First-principles data

Q: What does HSE06@PBE give for F substituting for O in monoclinic NaOH (P21/m) (under +0.75% of biaxial strain in the (010) plane, 25% F) (remark: doubtful)?
A: The computed widest gap near the Fermi level is 2.359 eV.

Task: estimate the DFT-PBE result for the S_N defect (next to 3 In and 3 Sc) in rhombohedral ordered Sc₀.₆In₀.₄N (R3̄m) (20% S substitution).
Answer: computed widest gap near the Fermi level 0.374 eV and computed gap between filled and empty levels 0.000 eV

Task: estimate the r2SCAN+D3(BJ)-ATM result for monoclinic In₅AlAs₆ (Cm).
Answer: computed widest gap near the Fermi level 0.484 eV and computed gap between filled and empty levels 0.484 eV

Q: What does PBE+D3(BJ) give for a neutral B-on-As antisite in cristobalite-type BAsO4 (I-4) (30-atom cell)?
A: The computed widest gap near the Fermi level is 3.762 eV and the computed gap between filled and empty levels is 0.934 eV.

Task: estimate the vdW-DF-cx result for the C_N defect (next to 1 In and 5 Sc) in orthorhombic ordered Sc₀.₇₅In₀.₂₅N (Cmmm) (6.25% C substitution).
Answer: computed widest gap near the Fermi level 0.303 eV and computed gap between filled and empty levels 0.000 eV

Q: What does HSE03 give for a neutral Mg vacancy in MgCdSSe (P3m1) (36-atom cell)?
A: The computed widest gap near the Fermi level is 2.150 eV, the computed gap between filled and empty levels is 0.120 eV and the largest spin moment on one atom is 0.201 μB.

Task: estimate the HSEsol result for CdO (Fm-3m).
Answer: computed widest gap near the Fermi level 0.826 eV and computed gap between filled and empty levels 0.826 eV
When CdO (Fm-3m) is measured, the optical gap is 2.5 eV (direct).

Q: What does MS2 give for a neutral N vacancy in willemite-II Si3N4 (I-43d) (28-atom cell)?
A: The computed widest gap near the Fermi level is 1.986 eV and the computed gap between filled and empty levels is 0.000 eV.
Experiment gives undoped Si3N4 (amorphous) a band gap of 5.0 eV (approximate value).

Q: What does DFT-PBEsol give for the Pb_Fe defect in rhombohedral Bi₂FeAlO₆ (R3) (on 1 of 4 sublattice sites) (remark: not the ground state; doubtful)?
A: The computed widest gap near the Fermi level is 0.851 eV and the computed gap between filled and empty levels is 0.000 eV.

Task: estimate the HSEsol result for orthorhombic HfGeO₄ (Cmmm) (biaxially strained by -0.8% in the ordered crystal's own (010) plane).
Answer: computed widest gap near the Fermi level 3.356 eV and computed gap between filled and empty levels 3.356 eV

Q: What does DFT-r2SCAN give for the Liᵢ (q = 0) defect in hexagonal LiBr (P6₃/mmc) (supercell of 48 atoms)?
A: The computed widest gap near the Fermi level is 5.692 eV and the computed gap between filled and empty levels is 0.000 eV.
Experimentally, undoped LiBr (NaCl structure, Fm-3m) has a band gap of 7.6 eV.

Task: estimate the PBE0 result for the Au_Mg defect in rhombohedral MgScGaO₄ (R3m) (on 1 of 4 sublattice sites) (remark: doubtful).
Answer: computed widest gap near the Fermi level 2.409 eV